CuAl5 in No. 140; HSEsol; DOS within ~0.4 eV of E_F: 0.296 states/eV per atom
In3BP2Sb2 in No. 8; OFR2; ΔE_f: 0.1 eV per atom
RbNaMgO2 in No. 15, at a pressure of 20 GPa; DFT (r2SCAN); a-axis length: 6.173 angstrom; lattice parameter b: 9.464 angstrom; lattice parameter c: 5.147 angstrom; density ρ: 4.285 g/cm^3; average distance from each atom to its closest neighbor: 2.092 angstrom; shortest Mg–neighbor distance in the first coordination shell: 1.877 angstrom
PbMgSeTe in No. 160; PET-OMAD-S (machine-learned potential); ΔE_f: -0.7 eV per atom
TiIrCoAl in No. 216, at a pressure of 12 GPa; WC; average Fermi velocity: 3.283 10⁵ m/s; largest single-site spin moment (m_max): 0.866 μ_B
In6AlAs6Bi in No. 160; DFT (r2SCAN); density ρ: 5.627 g/cm^3; average distance from each atom to its closest neighbor: 2.642 angstrom; a-axis length: 4.332 angstrom; lattice parameter c: 74.86 angstrom; avg. NN distance at the Bi site (4 neighbors): 2.796 angstrom
L21 MnPd2In; MACE-MPA-0 (machine-learned potential); atomic volume: 17 Å^3/atom
Bi2Pt in No. 225; PET-OMAD-S (machine-learned potential) (remark: without LO-TO splitting); highest-frequency Γ mode without LO–TO splitting: 97 cm⁻¹
In3GaPSb3 in No. 160; HSEsol; DOS within ~0.2 eV of E_F: 0.021 states/eV per atom
Ba2SeS2 in No. 36; SevenNet-l3i5 (machine-learned potential); atomic volume: 31 Å^3/atom
Ca2YS3 in P-3m1; PET-OMat-S (machine-learned potential) (remark: without LO-TO splitting); highest-frequency Γ mode without LO–TO splitting: 296 cm⁻¹
Hg2MgTe3 in No. 44; mBEEF; ΔE_f: -0.5 eV per atom
AgAlSnS4 in No. 82; DD-RSH-CAM; calculated E_g: 3.3 eV
TiNbRu4Al2 in Pmm2; GAM; DOS within ~0.2 eV of E_F: 0.717 states/eV per atom
SrAgZn in P4/nmm; hybrid DFT (HSE06); calculated E_g: 0.0 eV
BeHg2STe2 in No. 156; r2SCAN0; calculated E_g: 1.2 eV
HgGa7 in No. 225; DFT (r2SCAN); atomic volume: 19 Å^3/atom
MoSi2-type Au2Al in I4/mmm, +3% biaxial strain in the (110) plane, other dimensions held; DFT (r2SCAN); lowest optical phonon frequency at Γ (imaginary shown as negative): 55.68 cm⁻¹
Sn4BN3 in No. 221; PET-OMAD-S (machine-learned potential); B_0: 163 GPa
TiAuAl in No. 216; rSCAN; ΔE_f: -0.5 eV per atom
SnHfO3 in No. 11; DFT (r2SCAN); transverse acoustic velocity v_T in polycrystalline form: 2.710 km s⁻¹; elastic-constant Debye temperature T_D: 368.6 K
KRbZnSe2 in No. 46; DFT (PBEsol); arithmetic mean of the Voigt and Reuss shear moduli: 9.97 GPa; VRH Young's modulus: 26.07 GPa; highest Gamma-point phonon wavenumber of the calculated cell: 222.0 cm⁻¹; alloy formation enthalpy from the Ibam parent compounds K2ZnSe2 and Rb2ZnSe2: 3.332 meV per atom; isotropic Poisson ratio (VRH): 0.307; polycrystalline P-wave velocity: 3.054 km s⁻¹
InNbO4 in No. 30; r2SCAN+D3(BJ)-ATM; ΔE_f: -2.5 eV per atom
B2 SrTe; DFT (PBEsol) (remark: without LO-TO splitting); highest-frequency Γ mode without LO–TO splitting: 79 cm⁻¹